hybrid DFT (HSE06) gives ordered LiMg₀.₅Cd₀.₅Sb [P4̄m2] (remark: doubtful) a mean electron effective mass of 0.29 electron masses.
DFT (PBEsol) gives ordered Ba₂Sn₀.₇₅Ge₀.₂₅P₂ [P1] a mean electron effective mass of 0.47 electron masses.
HLE17 gives ordered Cs₀.₅Na₀.₅O [C2/c] a mean electron effective mass of 0.88 electron masses.
TASK predicts that Sr3NbN3 [Cmcm] has a mean electron effective mass of 0.83 electron masses.
DFT (r2SCAN) predicts that AlH₃ [R3̄c] (at 5 GPa) has a mean electron effective mass of 0.35 electron masses.
r²SCAN+D3(BJ) predicts that C₃H₅N₃O₈ [Cmc2₁] (biaxial ε∥ = -1%, (001) plane) (remark: doubtful) has a mean electron effective mass of 6.49 electron masses.
hybrid DFT (HSE06) predicts that NaZnF₃ [R3c] has a mean electron effective mass of 0.50 electron masses.
DFT (r2SCAN) predicts that ZnTe [P6422] (at 2 GPa) has a mean electron effective mass of 0.24 electron masses. In experiments on ZnTe (phase not stated) at ambient pressure, the electron mass is 0.122 m_e (3.5 K, cyclotron resonance).
hybrid DFT (HSE06) gives tetragonal scheelite BiVO4 [I41/a] a mean electron effective mass of 1.07 electron masses.
DFT (PBEsol) predicts that Pb₅ZnSTe₅ [P3m1] has a mean electron effective mass of 0.40 electron masses.
DFT (PBEsol) gives ordered Cd₀.₆Hg₀.₄S [Imm2] (biaxial ε∥ = -0.75%, (001) plane) (remark: doubtful: the gap is so narrow that the bands may be inverted) a mean electron effective mass of 0.04 electron masses.
r²SCAN+D3(BJ) gives C₁₈H₈N₄O₂ [C2/m] (uniaxial strain ∥ [100]: +1%) (remark: doubtful) a mean electron effective mass of 1.45 electron masses.
rev-vdW-DF2 predicts that BaPbF₆ [R3̄] has a mean electron effective mass of 0.76 electron masses.
DFT (r2SCAN) gives YInS2 [R-3m] a mean electron effective mass of 1.06 electron masses.
DFT (PBEsol) predicts that RbTlLi₂Cd₂Te₄ [C222] has a mean electron effective mass of 0.35 electron masses.
vdW-DF2 predicts that ZrW₂S₈ [P3̄m1] (remark: doubtful) has a mean electron effective mass of 0.90 electron masses.